formula, symmetry, system, theory, remark, "defect's acceptor level, above the valence-band top [eV]", "defect's deepest level, from the nearer band edge [eV]"
CuAl₂AsSe₂, I4̄m2, copper-site vacancy, a hydrogen-like model (on r2SCAN's band mass), a hydrogen-like estimate, 0.13, 0.13